Ag$_{3}$Ga(PO$_{4}$)$_{2}$ in C2/m, #12 by r²SCAN → nearest-neighbour P–O distance 1.51 Å, nearest-neighbour Ga–O distance 1.94 Å, nearest-neighbour Ag–O distance 2.16 Å
C2H8N10 in P21/c by r²SCAN+rVV10 → nearest-neighbour H–N distance 1.01 Å, closest N–N contact distance 1.32 Å, nearest-neighbour C–N distance 1.33 Å
ScNi$_{2}$In in P6$_{3}$/mmc, #194 by r²SCAN → closest Ni–Ni contact distance 2.50 Å, nearest-neighbour Ni–In distance 2.59 Å, nearest-neighbour Sc–Ni distance 2.69 Å
Li$_{2}$MnO$_{2}$ in P-3m1, #164 by r²SCAN+U → nearest-neighbour Li–O distance 1.94 Å, nearest-neighbour Mn–O distance 2.25 Å
Mn$_{2}$VO$_{4}$ in P1, #1 by r²SCAN+U → nearest-neighbour V–O distance 1.80 Å, nearest-neighbour Mn–O distance 1.91 Å
K$_{3}$Gd$_{3}$P$_{4}$S$_{16}$ in C2/c, #15 by r²SCAN+rVV10 → nearest-neighbour P–S distance 2.02 Å, nearest-neighbour Gd–S distance 2.78 Å, nearest-neighbour K–S distance 3.16 Å
Cs$_{2}$CaGeI$_{6}$ in P4/mmm, #123 by r²SCAN+rVV10 → nearest-neighbour Ge–I distance 2.94 Å, nearest-neighbour Ca–I distance 3.00 Å, nearest-neighbour Cs–I distance 4.20 Å
ZnNiTe in R3m by r²SCAN+rVV10 → nearest-neighbour Zn–Ni distance 2.38 Å, nearest-neighbour Ni–Te distance 2.50 Å
RbCeTe4 in P4/nbm by r²SCAN+rVV10 → closest Te–Te contact distance 2.79 Å, nearest-neighbour Ce–Te distance 3.29 Å, nearest-neighbour Rb–Te distance 3.75 Å
BaCaPuO$_{6}$ in P-31c, #163 by r²SCAN → nearest-neighbour Pu–O distance 1.96 Å, nearest-neighbour Ca–O distance 2.32 Å, nearest-neighbour Ba–O distance 2.71 Å
CaIr$_{3}$Si$_{2}$ in Imma, #74 by r²SCAN → nearest-neighbour Ir–Si distance 2.41 Å, nearest-neighbour Ca–Ir distance 3.13 Å
La$_{6}$PdGa$_{3}$ in Pnnm, #58 by r²SCAN → nearest-neighbour La–Pd distance 2.77 Å, nearest-neighbour La–Ga distance 2.94 Å
Sc$_{4}$Bi$_{2}$N in I4/mmm, #139 by r²SCAN → nearest-neighbour Sc–N distance 2.21 Å, nearest-neighbour Sc–Bi distance 3.06 Å
RbGeAt$_{3}$ in P2$_{1}$/m, #11 by r²SCAN+rVV10 → nearest-neighbour Ge–At distance 2.78 Å, nearest-neighbour Rb–At distance 3.73 Å
Sc$_{2}$Ir$_{5}$AlB$_{2}$ in P4/mbm, #127 by r²SCAN → nearest-neighbour Ir–B distance 2.18 Å, nearest-neighbour Ir–Al distance 2.61 Å, nearest-neighbour Sc–B distance 2.64 Å
Rh$_{2}$CoGa in P4/mmm, #123 by r²SCAN → nearest-neighbour Rh–Ga distance 2.56 Å, nearest-neighbour Rh–Co distance 2.59 Å
Sc$_{4}$MgCu$_{5}$ in P4/mmm, #123 by r²SCAN → nearest-neighbour Mg–Cu distance 2.77 Å, nearest-neighbour Sc–Cu distance 2.77 Å
KTlZnF$_{6}$ in P-31c, #163 by r²SCAN → nearest-neighbour Zn–F distance 2.04 Å, nearest-neighbour Tl–F distance 2.18 Å, nearest-neighbour K–F distance 2.67 Å
Pd7InSb2As2 in I4/mmm by r²SCAN → nearest-neighbour Pd–As distance 2.44 Å, nearest-neighbour Pd–Sb distance 2.67 Å, nearest-neighbour Pd–In distance 2.76 Å
SnNbSe$_{2}$ in R-3m, #166 by r²SCAN → nearest-neighbour Nb–Se distance 2.60 Å, nearest-neighbour Sn–Se distance 2.97 Å
Na$_{2}$UB$_{2}$O$_{7}$ in C2/c, #15 by r²SCAN → nearest-neighbour B–O distance 1.35 Å, nearest-neighbour U–O distance 1.84 Å, nearest-neighbour Na–O distance 2.38 Å
AgAu$_{3}$S$_{2}$ in R-3m, #166 by r²SCAN+rVV10 → nearest-neighbour Au–S distance 2.30 Å, nearest-neighbour Ag–S distance 2.44 Å
Ta$_{2}$Mo$_{3}$ in I4/mmm, #139 by r²SCAN → closest Mo–Mo contact distance 2.71 Å, nearest-neighbour Ta–Mo distance 2.77 Å
Ni$_{3}$Cu$_{2}$ in R-3m, #166 by r²SCAN → closest Ni–Ni contact distance 2.44 Å, closest Cu–Cu contact distance 2.48 Å
Ba$_{6}$AuGa$_{2}$N in P2$_{1}$/c, #14 by r²SCAN → nearest-neighbour Ba–N distance 2.74 Å, nearest-neighbour Ba–Au distance 3.24 Å, nearest-neighbour Ba–Ga distance 3.42 Å
ScCoIrSi$_{2}$ in I-4m2, #119 by r²SCAN → nearest-neighbour Co–Si distance 2.31 Å, nearest-neighbour Ir–Si distance 2.31 Å, nearest-neighbour Sc–Si distance 2.98 Å
YPtP in P63/mmc by r²SCAN → nearest-neighbour Pt–P distance 2.37 Å, nearest-neighbour Y–Pt distance 3.07 Å
K$_{2}$Ac$_{2}$Zr$_{3}$O$_{10}$ in I4/mmm, #139 by r²SCAN → nearest-neighbour Zr–O distance 1.91 Å, nearest-neighbour Ac–O distance 2.65 Å, nearest-neighbour K–O distance 2.66 Å
Ga$_{2}$GeAt$_{6}$ in R3, #146 by r²SCAN+rVV10 → closest Ga–Ga contact distance 2.37 Å, nearest-neighbour Ga–At distance 2.71 Å, nearest-neighbour Ge–At distance 3.13 Å
CaMgCo$_{2}$F$_{8}$ in Cmmm, #65 by r²SCAN+U → nearest-neighbour Mg–F distance 1.99 Å, nearest-neighbour Co–F distance 2.01 Å, nearest-neighbour Ca–F distance 2.20 Å
Sr2HfNbO6 in Fm-3m by r²SCAN → nearest-neighbour Nb–O distance 2.01 Å, nearest-neighbour Hf–O distance 2.06 Å, nearest-neighbour Sr–O distance 2.88 Å
Nb$_{2}$Cr$_{4}$Zn$_{3}$C$_{3}$ in C2/c, #15 by r²SCAN → nearest-neighbour Cr–C distance 1.95 Å, nearest-neighbour Nb–C distance 2.18 Å, closest Zn–Zn contact distance 2.56 Å